Calculated properties

## monoclinic CaAu₁₁Sn (space group C2/m, #12)
r2SCAN results
ρλ along the worst axis: 20.5 ×10⁻¹⁶ Ω m²

## rhombohedral Ba₆PtAu₂In (space group R3, #146)
r2SCAN results
ρλ along the worst axis: 56.6 ×10⁻¹⁶ Ω m²

## FeRh4Zn2In (space group P4/mmm)
r2SCAN results
ρλ along the worst axis: 15.6 ×10⁻¹⁶ Ω m²
spin polarization of the current: 28 %

## orthorhombic Gd₂YPt₂CuIn₃ (space group Amm2, #38)
r2SCAN results
ρλ along the worst axis: 29.1 ×10⁻¹⁶ Ω m²

## monoclinic Hf₂AuGa₃ (space group Cm, #8)
r2SCAN results
ρλ along the worst axis: 22.1 ×10⁻¹⁶ Ω m²

## Ti6CoGa2 (space group P-62m)
r2SCAN results
ρλ along the worst axis: 22.9 ×10⁻¹⁶ Ω m²

## rhombohedral Y₈AuAs₃Te₄ (space group R3̄m, #166)
r²SCAN+rVV10 results
ρλ along the worst axis: 42.4 ×10⁻¹⁶ Ω m²
spin polarization of the current: 19 %

## Sr2ScPt4Zn3 (space group P-4m2)
r2SCAN results
ρλ along the worst axis: 18.7 ×10⁻¹⁶ Ω m²

## La2Pd4InSn (space group P-3m1)
r2SCAN results
ρλ along the worst axis: 32.9 ×10⁻¹⁶ Ω m²

## tetragonal Pd₂MnAl (space group P4/mmm, #123)
r2SCAN results
ρλ along the worst axis: 19.0 ×10⁻¹⁶ Ω m²

## tetragonal CaRh₂Al₂ (space group P4/nmm, #129)
r2SCAN results
ρλ along the worst axis: 37.9 ×10⁻¹⁶ Ω m²

## monoclinic Ag₃Sn₂GeTe₆ (space group C2/m, #12)
r²SCAN+rVV10 results
ρλ along the worst axis: 35.7 ×10⁻¹⁶ Ω m²

## hexagonal Sc₃Zn (space group P6₃/mmc, #194)
r2SCAN results
ρλ along the worst axis: 39.2 ×10⁻¹⁶ Ω m²

## hexagonal CePdPb (space group P6̄2m, #189)
r2SCAN results
ρλ along the worst axis: 56.9 ×10⁻¹⁶ Ω m²
spin polarization of the current: -5 %

## La6ZnSb15 (space group Imm2)
r²SCAN+rVV10 results
ρλ along the worst axis: 93.3 ×10⁻¹⁶ Ω m²

## orthorhombic SnP₂ (space group Cmmm, #65)
r2SCAN results
ρλ along the worst axis: 18.2 ×10⁻¹⁶ Ω m²

## monoclinic LaGaGe (space group Cc, #9)
r2SCAN results
ρλ along the worst axis: 63.3 ×10⁻¹⁶ Ω m²

## orthorhombic SrIn₅Ga₂ (space group Immm, #71)
r2SCAN results
ρλ along the worst axis: 32.0 ×10⁻¹⁶ Ω m²

## orthorhombic Pd₅Bi₆ (space group Immm, #71)
r2SCAN results
ρλ along the worst axis: 15.8 ×10⁻¹⁶ Ω m²

## rhombohedral AgHf₄N₃ (space group R3̄m, #166)
r2SCAN results
ρλ along the worst axis: 50.9 ×10⁻¹⁶ Ω m²

## SrCo3Si7 (space group R-3c)
r2SCAN results
ρλ along the worst axis: 51.7 ×10⁻¹⁶ Ω m²

## TiCuZn (space group P4/nmm)
r2SCAN results
ρλ along the worst axis: 19.5 ×10⁻¹⁶ Ω m²

## Mg2TiIr2 (space group Cmmm)
r2SCAN results
ρλ along the worst axis: 30.6 ×10⁻¹⁶ Ω m²

## monoclinic ZrCu₂Al₄ (space group P2₁/m, #11)
r2SCAN results
ρλ along the worst axis: 42.7 ×10⁻¹⁶ Ω m²